r2SCAN+rVV10 gives KRbLaYTe4 (P2/m) a formation energy of -1.69 eV per atom.
hybrid DFT (HSE06) predicts that LaAgZn2 (Fm-3m) (remark: doubtful: it includes the strain energy of another functional's geometry) has a formation energy of -0.29 eV per atom.
WC predicts that Ga4NSbPAs (I-4) (remark: doubtful: it includes the strain energy of another functional's geometry) has a formation energy of -0.18 eV per atom.
DFT (LDA) gives RbK2LaBr6 (R3) a formation energy of -2.09 eV per atom.
PET-OMAD-S (machine-learned potential) predicts that CaMgAgAuGa (C222_1) has a formation energy of -0.43 eV per atom.
DFT (LDA) predicts that MoRu3Al2 (Cmmm) (remark: doubtful: it includes the strain energy of another functional's geometry) has a formation energy of -0.46 eV per atom.
MACE-MPA-0 (machine-learned potential) predicts that Hf4PbGeAs6 (I-42m) has a formation energy of -0.60 eV per atom.
RPA@r2SCAN predicts that Nb2CuC (R-3m) has a formation energy of -0.27 eV per atom.
DFT (LDA) predicts that V2Ru3Ir3 (P-6m2) (remark: doubtful: it includes the strain energy of another functional's geometry) has a formation energy of -0.33 eV per atom.
DFT (PBEsol) gives Sc3AuGa3Si2 (P-62m) a formation energy of -0.67 eV per atom.
SCAN gives ordered AuIn0.5Ga0.5Te2 (I-42m) a formation energy of -0.28 eV per atom.
PBEsol+D3 gives Ca3Zn3BiSb2H3 (R3) a formation energy of -0.54 eV per atom.
TM gives La6Al2O (Fm-3m) a formation energy of -0.76 eV per atom.
DFT (r2SCAN) gives MgPtIn (F-43m) a formation energy of -0.69 eV per atom.
r2SCAN+D3(BJ)-ATM gives CdY2ScN (P4/mmm) a formation energy of -1.07 eV per atom.
DFT (r2SCAN) gives Li2ZnThTe4 (P2/m) a formation energy of -1.01 eV per atom.
optB88-vdW predicts that NaZnSO4F (C2/c) (remark: doubtful: it includes the strain energy of another functional's geometry) has a formation energy of -1.96 eV per atom.
hybrid DFT (HSE06) gives Sc2ZrAlC (P4/mmm) (remark: doubtful: it includes the strain energy of another functional's geometry) a formation energy of -0.71 eV per atom.
SCAN+rVV10 gives FrLi3S2 (P-3m1) a formation energy of -1.18 eV per atom.
PET-OMAD-S (machine-learned potential) gives YRhZn (Cmcm) a formation energy of -0.70 eV per atom.
TPSS gives ordered ZrS1.5Se0.5 (Pm) (remark: doubtful: it includes the strain energy of another functional's geometry) a formation energy of -1.54 eV per atom.
PET-OMat-S (machine-learned potential) gives In2AlGaTe4 (P1) a formation energy of -0.34 eV per atom.
PET-OMat-S (machine-learned potential) predicts that Pb3SSeTe (P3m1) has a formation energy of -0.50 eV per atom.
DFT (LDA) gives VMnAl2 (F-43m) a formation energy of -0.27 eV per atom.
hybrid DFT (HSE06) gives ordered GeS1.75Te0.25 (R3m) a formation energy of -0.13 eV per atom.
SCAN predicts that CoIn4 (Pm-3m) (remark: doubtful: it includes the strain energy of another functional's geometry) has a formation energy of 0.06 eV per atom.
hybrid DFT (HSE06) predicts that BaLaCuO4 (I4mm) (remark: doubtful: it relaxed to a cell whose proportions differ from the given one's by over 8%) has a formation energy of -2.11 eV per atom.
HSE06+D3(BJ) gives AuAlS2 (Ibam) (remark: doubtful: it includes the strain energy of another functional's geometry) a formation energy of -0.82 eV per atom.
DFT (LDA) gives CsKSn2O3 (C2) (remark: doubtful: it includes the strain energy of another functional's geometry) a formation energy of -1.53 eV per atom.
SCAN+rVV10 predicts that HfNbSi4C6 (Cm) (remark: doubtful: it includes the strain energy of another functional's geometry) has a formation energy of -0.07 eV per atom.
DFT (PBEsol) predicts that Ag3AuTeSe (R3) has a formation energy of -0.01 eV per atom.
hybrid DFT (HSE06) predicts that MgAu2Al (P6_3/mmc) has a formation energy of -0.53 eV per atom.